Task: estimate the r2SCAN+U shifted to the HSE06 gap result for K3CeV2O8 (space group P-3m1).
Answer: theoretical onset above band gap 3.08 eV, onset of direct absorption at 10 per μm 5.91 eV, direct absorption at 589 nm 0.00 per μm and efficiency of an ideal solar cell 0.5 μm thick by direct absorption 1.1 %

Task: estimate the HSE06 result for C22H28Ag2N4O10S2 (space group P-1, triclinic).
Answer: theoretical band gap 3.21 eV